First-principles data

DFT-r2SCAN gives Ca2Si (Fm-3m) a cell volume per atom of 30.7 A^3/atom.
DFT-PBE gives trigonal Ga2Al4AsPSb4 (#156) a cell volume per atom of 27.3 A^3/atom.